compound	symmetry	system	functional	remark	conduction-band effective mass [m_0]
triclinic Hf2PdS6	P-1	-	HSE06+D3	doubtful	0.69
tetragonal ordered In0.5Ga0.375Al0.125P	P-4m2	-	r²SCAN	-	0.13
tetragonal cadmium metaborate	I4/m	-2.4% uniaxial strain parallel to [001]	GLLB-SC	-	0.67
tetragonal Ba2SeH2	I4/mmm	+0.8% uniaxial strain parallel to [100]	r²SCAN	-	0.50